r2SCAN on r2SCAN+rVV10 geometries run on free-standing (010) slab of polar orthorhombic (Pca21) ZrO2 with 6 cation layers, polar c axis, 2×1 surface cell (54 Å²), unpassivated, 2 Gd_Zr + 1 V_O per cell, Gd in the surface cation layer (remark: not checked against measurements) finished: energy of solution of bixbyite Gd2O3 with formation of monoclinic ZrO2 = -0.028 eV per Gd, E_vac offset change vs. undoped film (dopant-side face − far face) = -1.64 eV